Calculated properties

Within rSCAN, dhcp aluminum(0001) (6.9 Å film) is found to have a surface energy of 0.82 J/m2. In experiments on Al (Fm-3m), the mean surface energy is 1.14 J/m² (at 23-32% of melting temperature, possibly oxidized surface, void annealing).